DFT results

| Formula | Case | Method | Remark | E_seg vs. substitutional solute in bulk W (E_seg < 0: segregation favored) [eV] |
|---|---|---|---|---|
| Cl segregated at the Σ9 (221)[1-10] symmetric tilt grain boundary in bcc W | solute at the most compressed W site of the GB, 1 atom per 0.90 nm² | r²SCAN | this method missed its lab check | -1.36 |